First-principles data

CsI in Fm-3m / r²SCAN+rVV10 / volumetric mass density 3.82 g/cm^3 / ΔE vs. competing phases 41 meV/atom / cohesive energy (E_coh) 2.88 eV atom⁻¹; vs experiment: CsI (Pm-3m): density 4.51 g/cm³ (298 K, unactivated), cohesive energy 534 kJ/mol (heats of formation)
C4NbScZr2 in No. 139 / DFT (r2SCAN) / room-temperature resistivity 37.4 uOhm cm